DFT results

Calculations on outward diffusion of O at the Co/Si-terminated CoSi(100) surface (the most weakly bound atom of an adsorbed layer of 5.1 O atoms/nm² (4 per cell), with the others left on the surface, from its most stable site 2.15 to 4.3 Å deep to that up to 2.15 Å deep) with RPBE on rescaled rev-vdW-DF2 geometries (remark: not checked against measurements; magnetic, but relaxed without spin; not the effective barrier, as the route passes a lower minimum that would trap the atom) yield a transition-state energy relative to the initial state, excluding zero-point energy of 0.82 eV.